First-principles data

According to GGA-PBE, Zr<sub>2</sub>V<sub>3</sub>Zn (space group R-3m) has a density of states within about 0.4 eV of the Fermi level of 1.460 states/eV per atom and an energy of mixing from ZrV2 and ZrZn2 in the Fd-3m structure of 11.75 meV/atom. At the rSCAN level, Hf<sub>5</sub>TiN<sub>6</sub> (space group P4/mmm) shows a density of states within about 0.4 eV of the Fermi level of 0.324 states/eV per atom. According to r²SCAN, Ag2CuSn (space group Pmm2) has a density of states within about 0.4 eV of the Fermi level of 0.262 states/eV per atom. According to GGA-PBEsol, N substituting for O in RhO2 (space group P42/mnm) (1 in 16) has a density of states within about 0.4 eV of the Fermi level of 0.553 states/eV per atom.